Computed values

RPBE on rescaled rev-vdW-DF2 geometries predicts that Br-substituted tetragonal MoSi2(112) (Si-terminated, one Si → Br, site depth 0.5 Å) (bromine relaxes away from the ideal site) (remark: the same calculation in rev-vdW-DF2 missed its lab check on pure metals) has an incorporation energy of Br in place of Si (Br supplied by gaseous HBr minus ½ H2, displaced atom going to crystalline Si) of -0.06 eV and an energy change on moving the impurity to this site from an equivalent site 4.4 Å below the surface of -4.37 eV. RPBE//rev-vdW-DF2 gives *RhH(CO)2 → *Rh(CO)2 + *H on the Al/Rh-terminated RhAl(110) facet (remark: this method puts whole depositions too far uphill) a reaction energy for separately adsorbed reactants and products of -0.29 eV. rev-vdW-DF2 predicts that SiH3 adsorbed on Si-terminated CoSi2(111) precovered with 16.1 Si per nm² (1.12 nm² cell) (remark: this method missed its lab check on clean surfaces) has a formation energy (reference species: SiH4(g), H2(g)) of -0.71 eV and a shift in adsorption energy vs. the clean surface (positive if weaker) of 0.17 eV. LAK on r2SCAN geometries gives an In atom (neighbours O at 2.11, 2.18, 2.18, 2.23, 2.25 and 2.35 Å; nearest metal Zn at 3.03 Å; 4.49 Å from the defect) at an O vacancy (charge +1; the missing O was bonded to 4 Zn; nearest metals Zn at 1.8 Å, Zn at 1.9 Å, Zn at 2.0 Å, Zn at 2.3 Å and Ga at 3.5 Å) in amorphous mixed oxide of indium, gallium and zinc in the atomic proportions 1:1:4 (remark: a learned potential made the glass; this form is never the stable one in HSE06) a l = 0 component of the spin population in the atom's PAW augmentation sphere of 0.001 electrons, a p-projected spin density integrated over the atomic PAW sphere of 0.000 electrons and a d-projected spin population within the atomic PAW sphere of 0.000 electrons. r2SCAN predicts that the 24 Zn atoms in amorphous InGaZnO4 generated with a cooling rate of 3 K/ps (quenched, defect-free, sample ID 8) (remark: not checked against measurements; a learned potential made the glass) has an initial-state ΔBE(Zn 1s), avg. of the 16 atoms bonded to 4 O vs. avg. of all Zn of 0.05 eV and an initial-state ΔBE(Zn 1s), avg. of the 7 atoms bonded to 5 O vs. avg. of all Zn of -0.08 eV. CCSD(T)//ωB97X-D3(BJ) gives the gas-phase dissociative ionization e⁻ + AlCl(NMe3) → AlCl + NMe3⁺ + 2 e⁻ (remark: not checked against measurements) a thermodynamic threshold energy at 0 K of 8.47 eV. ωB97X-D3(BJ) predicts that gaseous CI2 (name: diiodomethylene) has a centre-to-ligand C–I distance of 2.059 angstrom and an iodine–carbon–iodine angle of 111 °. transition-state theory on r2SCAN+rVV10 gives the reaction Ge2H6(g) → GeH3* + GeH3* (dissociative adsorption; GeH3 goes to the Ge atom and GeH3 to the Si atom) at neighbouring atoms of two dimers in one row (bare Si and bare Ge) on otherwise H-terminated Si(001)-(2×1) (in-plane supercell area 2.36 nm²) (remark: this method missed its lab check on barriers) a log10 r (r in s⁻¹ per free site), from the gas phase at 1 Torr and 400 °C of 0.7, a log10 r (r in s⁻¹ per free site), from the gas phase at 1 Torr and 600 °C of 0.9, a log10 r (r in s⁻¹ per free site), from the gas phase at 1 Torr and 800 °C of 1.1, a log10 r (r in s⁻¹ per free site), from the gas phase at 1 Torr and 1000 °C of 1.2, a log10 k_ads→TS (k in s⁻¹) at 400 °C of 8.0 and a log10 k_ads→TS (k in s⁻¹) at 600 °C of 9.0. rev-vdW-DF2//r2SCAN+rVV10 gives the reaction [C6H6N]* + CoCp2 → C5H5* + [C6H6N]Co(C5H5) (CoCp2 = bis(cyclopentadienyl)cobalt) at a full inhibitor layer of aniline (bound by aniline → C6H6N* + ½ H2; 5.4 per nm²) on bare Cu(111) (1.48 nm² cell) (remark: not checked against measurements; a surface atom is drawn up, over an unknown barrier; an inhibitor lifts off the surface, over an unknown barrier; from a constrained structure, not a true saddle) a TS energy relative to separated reactants of 2.60 eV and an activation barrier relative to the adsorbed state of 3.22 eV. RPBE//r2SCAN+rVV10 predicts that the etch step *WF + *F → WF2(g) (the W is an adatom, and takes F from the terrace) on W(110) with a terrace F coverage of 3.5 nm⁻² (1.13 nm² slab cell) (remark: not checked against measurements; its electronic state is in doubt) has a reaction energy with the separated products as the final state of 5.14 eV, an energy of the desorbed gaseous product relative to its adsorbed state of 5.27 eV and a desorption energy of the gaseous product from its lowest adsorbed form found of 5.43 eV. HSE06 on r2SCAN geometries predicts that an O atom (bonded to 1 In and 2 Ga; to 2 In and 2 Ga without the defect; 3.24 Å from the defect) at an O vacancy holding one H (charge +1; as H on metal; the missing O was bonded to 2 In and 1 Ga; nearest metals In at 2.0 Å, In at 2.1 Å, Ga at 3.0 Å, In at 3.3 Å and Zn at 3.3 Å) in amorphous In-Ga-Zn oxide (In:Ga:Zn = 1:2:1) (remark: such values missed their lab check; a learned potential made the glass; the sign means little, as η is near 1) has a C_Q(¹⁷O) of 2.79 MHz. r2SCAN+rVV10 gives single Ag atom on free-standing monolayer 1H-WSe2 with a V_WSe3 vacancy complex (one W and three neighbouring Se, cut from the upper face) (adatom binding site reached from the lower side) (remark: this method missed its lab check) a height relative to the layer mid-plane (negative below) of -2.10 angstrom. B3LYP-D4/C-PCM gives the aqueous cleavage of the Si-N bond of Si(OH)3-NHSiH3 (a cluster model of silicon nitride) by water (helped by acetic acid) (3 further explicit waters, etchant at 1 mol/L, associative path) (remark: this method missed its lab check; ωB97M-V's Si-N barriers are far below those from measured etch rates) an increase in Gibbs energy at 25 °C across the pair of points setting the barrier in ωB97M-V of 46.3 kJ mol⁻¹. RPBE predicts that the Σ27 (115)[1-10] symmetric tilt grain boundary in rock-salt TaC (remark: not checked against measurements) has a GB energy of 1.850 J/m2. r2SCAN + defect scattering theory gives interstitial Cl in TiSi2 [Fddd] (with a the shortest axis and c the longest) (remark: not checked against measurements; a host atom left its site as it relaxed) an orientationally averaged specific residual resistivity (dilute limit) of 31.0 μΩ cm per at.%, a specific residual resistivity along the a axis (dilute limit) of 28.6 μΩ cm per at.%, a Δρ_0,b/c in the dilute limit of 31.9 μΩ cm per at.% and an out-of-plane (c-axis) residual resistivity per at.%, dilute limit of 32.5 μΩ cm per at.%. optB88-vdW//rev-vdW-DF2 gives Ir(CH2CCH2)* fragmentation yielding Ir* and CH2CCH2* on IrSi(011) with Si as the terminating layer (crystal axes b < a < c) (remark: the same calculation in rev-vdW-DF2 missed its lab check; DFT didn't follow the whole path) a forward activation barrier from the adsorbed reactant of 1.10 eV. B3LYP-D4/C-PCM with no outer waters predicts that aqueous [Ru(C3H6NO2)(H2O)4]²⁺ (octahedral, doublet, ligand bound by 1 amine N and 1 carboxyl O; ligand, in any protonation state: L-alaninate) has an O–H distance for the bond involving the most positive hydrogen atom of 0.974 angstrom, a zero-point energy of 531.7 kJ mol⁻¹ and a CN(Ru) of 6. rev-vdW-DF2//r2SCAN+rVV10 predicts that the reaction Mo(NtBu)2(NMe2)2 → Mo(NtBu)2(NMe2)* + NMe2* (Mo(NtBu)2(NMe2)2 = bis(tert-butylimido)bis(dimethylamido)molybdenum) at a full inhibitor layer of butanethiol (bound by BuSH → C4H9S* + ½ H2; 5.9 per nm²), less one molecule per cell, on clean (110) facet of Mo (in-plane cell area 1.54 nm²) (remark: not checked against measurements; a structure isn't fully relaxed; a surface atom is drawn up, over an unknown barrier; from a constrained structure, not a true saddle; its electronic state is in doubt) has a TS energy relative to separated reactants of 5.74 eV, an activation barrier relative to the adsorbed state of 6.42 eV and a transition-state energy difference between the inhibited and uninhibited surfaces (inhibited − uninhibited, each at its best site) of 9.76 eV. r2SCAN predicts that interstitial F in an amorphous Al2O3 stack with W(110) electrodes on both sides and 6.2 extra O per nm² (N = 8.8×10¹³ cm⁻², 1.8 Å from the electrode's outermost plane at interface 1) (remark: one site in one model) has a number of electrons the electrode gains from the defect, from Bader analysis of -0.60, a nearest-neighbor distance of the F atom, to Al of 1.95 angstrom and a Q_Bader(F) of -0.82 e. r2SCAN predicts that an In atom (with a share of the trapped electrons; neighbours O at 2.11, 2.12, 2.23 and 2.63 Å; nearest metal In at 2.86 Å; 2.5 Å from the defect) at an O vacancy holding one H (charge -1; as H on metal; the missing O was bonded to 2 In and 1 Zn; nearest metals In at 2.0 Å, Zn at 2.3 Å, In at 2.5 Å, Ga at 2.8 Å and Ga at 3.4 Å) in amorphous In-Ga-Zn oxide (In:Ga:Zn = 3:2:1) (remark: such values missed their lab check, which had only other elements; a learned potential made the glass; it may ionize in a larger cell; metals trap two of the electrons, and in HSE06 such forms are almost never as stable as charge +1) has an indium-115 quadrupolar coupling C_Q of -328 MHz and an asymmetry η_Q of the quadrupole coupling tensor of 0.59. RPBE gives Cr at the hcp Ru Σ7 (21-30)[0001] symmetric tilt GB (one impurity atom per 0.61 nm²) (remark: the same calculation in r2SCAN missed its lab check) an energy change on moving the solute from a substitutional site in bulk Ru to the most stable segregation site of -0.13 eV. r2SCAN with a full core hole predicts that an O atom (neighbours Ga at 1.84 Å (which has 4 O), In at 2.08 Å (6 O), In at 2.10 Å (5 O); 2.47 Å from the defect) at an O vacancy (charge 0; the missing O was bonded to 3 In and 1 Ga; nearest metals Ga at 1.7 Å, In at 2.0 Å, In at 2.5 Å, In at 2.7 Å and In at 3.2 Å) in In-Ga-O in the amorphous phase (In:Ga at. ratio 1:1) (smeared by 1 eV, energy axis anchored to the peak position measured for ZnO) (remark: such values missed their lab check; a learned potential made the glass; it may ionize in a larger cell) has an O K-edge absorption onset at a cross section of 0.25 Mb of 531.75 eV, an O K-edge XAS centroid (528–548 eV) of 538.42 eV, an oxygen K-edge absorption peak energy (1st of 3 peaks) of 533.1 eV, a position of the 2nd of 3 oxygen K-edge absorption peaks of 534.8 eV and an O K-edge XAS peak energy E_peak (3rd of 3) of 537.8 eV. r2SCAN+rVV10 gives the band of the Si-H stretch of SiH2 bonded to two Ge (the lower in wavenumber of 2 such; one mode per cell) at the reacting site before the step Cl* + H* → HCl(g) (with both atoms from the first of two neighbouring top atoms that aren't dimerised (SiH-Cl and SiH-H); each site atom also has an outer H) on otherwise H-covered Ge(001)-2×1, with its top layer of Si (2.6 nm² per periodic cell) (remark: not checked against measurements; this method's intensities are noisy on Si and Ge, and weak ones by twofold or more) an infrared intensity per cell for polarization perpendicular to the surface of 1.0 km/mol. r2SCAN+rVV10//rev-vdW-DF2 predicts that the reaction RhCl(CO)* → RhCl* + CO* on Rh(111) precovered with 6.0 N per nm² (1.01 nm² cell) (remark: this method puts whole depositions too far uphill; the layer has a lower arrangement that the search missed; the slab's lower magnetic state isn't used) has a reaction energy for separately adsorbed reactants and products of -0.10 eV. B2GP-PLYP-D3(BJ)//ωB97X-D3(BJ) gives the gas-phase dissociation PO(OMe) → P(OMe) + O (remark: not checked against measurements) a ΔE_diss(0 K) of 7.04 eV. PBEsol predicts that Sc-doped wurtzite GaN with Sc on 41.7% of cation sites ((0001) epitaxial film, biaxial strain of +2%, alloy modelled by one Ga28Sc20N48 SQS, spatially uniform P reversal passing through hexagonal BN-like layers) (remark: not checked against measurements) has a ferroelectric switching energy barrier of 142.0 meV per formula unit and an energy offset of the reversed-polarization state from the starting state, without dopant migration of -1.3 meV per formula unit. rev-vdW-DF2 on r2SCAN+rVV10 geometries gives the reaction Si-H + H2S → Si-SH + H2 of one molecule with one Si-H bond in amorphous SiN:H network in which H makes up 20% of the atoms (Si44N62H26 cell) (for one typical Si–H bond of length 1.47 Å, with Si bound to 1 H and 3 N and the departing H bound to 1 Si) (remark: not checked against measurements; the glass is a bond-switching model) a relative energy ΔE of the reactant complex (free gas + empty glass = 0) of 0.41 eV. PBE0-D3(BJ)//ωB97X-D3(BJ) predicts that the gas-phase dissociative electron attachment e⁻ + TaEtCl2 → TaCl2 + C2H5⁻ (remark: not checked against measurements; a ground state's spin is unsure) has a thermodynamic threshold energy at 0 K of 3.21 eV. r2SCAN+SOC + Boltzmann transport predicts that fcc Ir has an electron mean free path at 295 K, ρλ/ρ_ph of 7.39 nm and a λ_e (current-weighted, T = 295 K) of 7.90 nm. HSE06 on r2SCAN+rVV10 geometries gives a free-standing (110) slab of tetragonal (P42/nmc) ZrO2 with 6 cation layers (indexing cell: 3.6 × 3.6 × 5.2 Å, surface substitution: O → 2 F, count on each face: 1 per 26 Å² cell) (remark: this method missed its lab check; it may have no barrier to the lower form; only metastable; the k-mesh can miss a band edge) a bulk-based ionization potential (IP) of the surface with higher E_vac of 9.32 eV and an ionization energy from the bulk VBM at the surface with the lower vacuum level of 9.26 eV. LAK on r2SCAN geometries predicts that an O atom (bonded to 3 In and 1 Zn at 2.07 to 2.35 Å) in amorphous mixed oxide of indium, gallium and zinc in the atomic proportions 2:1:1 (quenched, defect-free, sample ID 5) (remark: such values missed their lab check; a learned potential made the glass) has a C_Q(¹⁷O) of -2.55 MHz. PBEsol + transition-state theory with r2SCAN vibrations predicts that the Nb vacancy on Al-terminated D022 Al3Nb(110) (ideal bulk truncation, energetically most favorable termination) (remark: the same calculation in r2SCAN missed its lab check on pure metals' adatoms; a lower path may exist; an unusually large prefactor, for which the harmonic approximation is untested) has a log10 D of the defect itself, not weighted by its concentration, in cm²/s at 300 °C along [-110] of -39.9, a common logarithm of the surface mass-transport product δD (cm³/s) for diffusion along [-110] in stoichiometric material at 100 °C of -96.0, a common logarithm of the surface mass-transport product δD (cm³/s) for diffusion along [-110] in stoichiometric material at 300 °C of -64.2 and a common logarithm of the surface mass-transport product δD (cm³/s) for diffusion along [-110] in stoichiometric material at 400 °C of -55.4.